DFT results

LDA run on rock-salt RbF (space group Fm-3m) finished: orientationally averaged effective hole mass (harmonic average) = 2.189 m_e
PBE run on cubic Al4AsSb3 (space group P-43m) finished: orientationally averaged effective hole mass (harmonic average) = 0.168 m_e, modulus of rigidity (Hill average) = 31.26 GPa, Young's modulus (Voigt–Reuss–Hill average) = 78.48 GPa, Γ-point frequency of the computational cell's topmost phonon branch = 342.9 cm-1, energy relative to the composition-weighted average of AlAs and AlSb in their F-43m forms = 22.74 meV/atom
rev-vdW-DF2 run on orthorhombic Mo3Se2Te6W (space group Pmm2) (remark: doubtful) finished: orientationally averaged effective hole mass (harmonic average) = 1.501 m_e
LDA run on rhombohedral GaInS3 (space group R3c) (remark: doubtful: the gap is so narrow that the bands may be inverted) finished: orientationally averaged effective hole mass (harmonic average) = 0.590 m_e
LDA run on monoclinic Ge2SSe2Sn2Te (space group Pm) finished: orientationally averaged effective hole mass (harmonic average) = 0.226 m_e
r²SCAN+SOC run on cubic H6OsSr2 (space group Fm-3m) finished: orientationally averaged effective hole mass (harmonic average) = 5.538 m_e
PBEsol run on monoclinic AlInN6Sc4 (space group C2/m) finished: orientationally averaged effective hole mass (harmonic average) = 0.479 m_e, energy relative to the composition-weighted average of Sc2InN3 and Sc2AlN3 in their Immm forms = 7.702 meV/atom
r²SCAN run on rhombohedral BiCsF6 (space group R-3) (remark: doubtful) finished: orientationally averaged effective hole mass (harmonic average) = 8.450 m_e